{"formula": "C2H2(ads) → 2 CH(ads) on Mo(110)", "xc": "optB88-vdW//rev-vdW-DF2", "remark": "the same calculation in rev-vdW-DF2 missed its lab check", "reaction barrier measured from the adsorbed reactant [eV]": 1.06, "transition-state level on the energy profile, with the gas-phase reactant as zero [eV]": -2.91}
{"formula": "aqueous cleavage of the Si-O bond of SiF2-O in the ring SiF2O(SiH2O) (a cluster model of strained SiO2) by water", "case": "neat H₂O, associative path, 3 added explicit H₂O", "xc": "r2SCAN-D4/SMD//B3LYP-D4", "remark": "this method missed its lab check; rough, as its top isn't a saddle", "largest free energy barrier at 25 °C measured from the reactants or any preceding minimum [kJ/mol]": 23.0, "lg(k/s⁻¹) per bond from Eyring theory in pure H2O at 25 °C": 8.8}
{"formula": "a-InGaZnO4 (low density, 4.75 g/cc)", "case": "In atom (bonded to 5 O; to 6 O without the defect; 2.43 Å from the defect) at an O vacancy (charge +2; the missing O was bonded to 3 In and 1 Ga; nearest metals In at 2.0 Å, Ga at 2.2 Å, In at 2.4 Å, In at 2.8 Å and Zn at 3.5 Å)", "xc": "r²SCAN", "remark": "not checked against measurements; a learned potential made the glass; without the cell's charged background, about 0.2 eV higher per unit of positive charge; with the core hole its sign may differ", "initial-state indium 1s core-electron binding energy minus its mean value in the film without defects [eV]": 0.10, "initial-state In 1s core-level shift (CLS) from the same atom's binding energy in the pristine structure [eV]": 0.31}
{"formula": "hexagonal close-packed metallic lead", "case": "r2SCAN-relaxed structure", "xc": "PBEsol + Boltzmann transport with a constant mean free path", "remark": "not checked against measurements", "transverse Lorentz-force magnetoresistance Δρ/ρ (mean over three axes, B × MFP = 100 T nm) [%]": 1.4, "transverse Lorentz-force magnetoresistance Δρ/ρ (mean over three axes, B × MFP = 1000 T nm) [%]": 28, "three-axis-averaged longitudinal orbital magnetoresistance at Bλ = 100 T·nm [%]": 0.77, "three-axis-averaged longitudinal orbital magnetoresistance at Bλ = 1000 T·nm [%]": 13}
{"formula": "SiH4 adsorbed on α-quartz SiO2(0001) with 9.7 F per nm²", "case": "coverage 0.70 per nm², intact", "xc": "r2SCAN+rVV10", "nearest nonbonded approach of adsorbate Si to surface F [Å]": 3.29, "largest change in Si–H bond distance upon adsorption [Å]": 0.002}
{"formula": "monoclinic hafnia", "sg": "P21/c", "case": "C-for-O substitution complexed with a Si-for-Hf substitution, charge-state-specific ground-state geometry", "xc": "DD-r2SCAN", "remark": "the supercell may bias an open shell's anisotropy; not checked against measurements", "lowest principal value of the defect elastic dipole, q = +3, Fermi energy at the valence-band maximum (expansion positive) [eV]": -6.0, "intermediate principal double-force moment of the defect (elastic dipole, positive = expansive), charge +3, Fermi level at the top of the valence band [eV]": 0.4, "maximum eigenvalue of the elastic dipole tensor Pij for q = +3 and EF = E_VBM (positive = expansive) [eV]": 7.5}
{"formula": "(0001)-oriented β-Si3N4 functionalized with OH (6.0 nm⁻²) and NH (6.0 nm⁻²)", "case": "ordered monolayer of the silanetriol C8H20O3Si (O-H* + R-Si(OH)3 → O-Si(OH)2R* + H2O, R = octyl), 4 molecules/nm², 2 per cell", "xc": "r2SCAN+rVV10 on rev-vdW-DF2 geometries", "remark": "not checked against measurements; the silanes aren't cross-linked", "average reaction energy per adsorbate (uncoated surface and gas as reference, negative = favourable) [eV]": -1.00}
{"formula": "amorphous indium gallium zinc oxide with an atomic ratio of In:Ga:Zn = 2:2:1", "case": "In atom (bonded to 6 O at 2.14 to 2.30 Å), pristine structure from quench run 1", "xc": "LAK on r2SCAN geometries", "remark": "such values missed their lab check, which had only other elements; a learned potential made the glass", "C_Q(¹¹⁵In) [MHz]": 135}